Calculated properties

MnCoGa (I4mm) by DFT-r2SCAN → E_f -0.26 eV atom⁻¹
Sc2TiPt3 (Immm) by DFT-r2SCAN → E_f -1.23 eV atom⁻¹
Y₂CaTe₄ (Pnma, no. 62) by DFT-r2SCAN → E_f -1.74 eV atom⁻¹
Li3Zn2Sn4 (P63/mmc) by DFT-r2SCAN → E_f -0.28 eV atom⁻¹
Zn₄RbP₃ (P4/mmm, no. 123) by r2SCAN+rVV10 → E_f -0.40 eV atom⁻¹
zinc indium selenide (P3̄m1, no. 164) by HSE06+D3 → E_f -0.64 eV atom⁻¹
TiLi₂Cs₂O₄ (P1̄, no. 2) by DFT-r2SCAN → E_f -2.43 eV atom⁻¹
PaCaF₆ (P321, no. 150) by DFT-r2SCAN → E_f -4.14 eV atom⁻¹
AuCa₃N (Pm3̄m, no. 221) by DFT-r2SCAN → E_f -0.85 eV atom⁻¹
Ho6WO12 (R-3) by DFT-HSE06 → E_f -3.48 eV atom⁻¹
AgZn2GaS4 (Pmn21) by DFT-r2SCAN → E_f -0.80 eV atom⁻¹
IrHf₃ (I4̄2m, no. 121) by DFT-r2SCAN → E_f -0.58 eV atom⁻¹
Ta₃SiC (Cmcm, no. 63) by DFT-r2SCAN → E_f -0.67 eV atom⁻¹
SbTeSe₃ (P2₁/m, no. 11) by r2SCAN+rVV10 → E_f -0.04 eV atom⁻¹
ordered SrZr₀.₂Ti₀.₈O₃ (R3̄m, no. 166) by DFT-HSE06 → E_f -3.29 eV atom⁻¹
Ni2GaO4 (Fd-3m) by DFT-r2SCAN → E_f -1.48 eV atom⁻¹